Computed values

HfZrO4 [Pc], vacancy of O next to a vacancy of Zr, an ordered alloy
functional: DFT-HSE06
remark: v_O–v_Zr(-6) may not be converged
metastable charge-state transition level (6-/5-) referenced to the VBM: 5.48 eV
metastable charge-state transition level (6-/5-) under the CBM: 0.11 eV

(01-12)-oriented rhombohedral Ga4Co surface [#166], outermost layer 2 Ga, subsurface Co
functional: DFT-r2SCAN
tensile surface stress τ averaged over in-plane directions: -0.1 N/m